According to r²SCAN, MoV$_2$O$_8$ [C2/m] has a V–O nearest-neighbor distance of 1.59 Å and a Mo–O nearest-neighbor distance of 1.85 Å. At the r²SCAN level, magnesium nitride [Ia$\bar{3}$] shows a Mg–N nearest-neighbor distance of 2.08 Å. According to r²SCAN, Mn2YBaO5 [P4/mmm] has a Mn–O nearest-neighbor distance of 1.99 Å, an Y–O nearest-neighbor distance of 2.42 Å and a Ba–O nearest-neighbor distance of 2.78 Å. At the r²SCAN+rVV10 level, MnCsAs [P4/nmm] shows a Mn–As nearest-neighbor distance of 2.60 Å and a Cs–As nearest-neighbor distance of 3.54 Å.